DFT results

| Crystal | Case | Theory | Remark | C_Q(⁷¹Ga) [MHz] |
|---|---|---|---|---|
| reduced-density amorphous InGaZnO$_4$ (ρ = 5.53 g cm⁻³) | Ga atom (bonded to 4 O at 1.78 to 1.88 Å), defect-free, quenched sample 3 | HSE06 on r2SCAN geometries | such values missed their lab check; a learned potential made the glass; the sign means little, as η is near 1 | 24.1 |